{"formula": "HfZrO₄", "sg": "No. 7", "case": "+1.5% biaxial strain in the (001) plane", "xc": "DFT (PBE)", "longest distance from Zr to its first shell of neighbours [Å]": 2.317, "strain normal to the (001) plane [%]": -1.294}
{"formula": "m-ZrO₂", "case": "-0.8% biaxial strain in the (010) plane", "xc": "DFT (PBEsol)", "longest distance from Zr to its first shell of neighbours [Å]": 2.242, "strain normal to the (010) plane [%]": 0.622}